Computed values

Calculations on La on Al's site next to La on Al's site in α-Al2O3 (R-3c) (in its lowest form at each charge) with HSE06 (remark: not checked against measurements) yield an acceptor level (0/−) above E$_{v}$ of 8.06 eV, a rate of change with pressure of E$_{T}$ − E$_{V}$ for the (0/-1) level of 23 meV/GPa and a shift per unit pressure of the (0/-1) trap depth measured from the conduction band edge, E$_{C}$ − E$_{T}$ of 29 meV/GPa.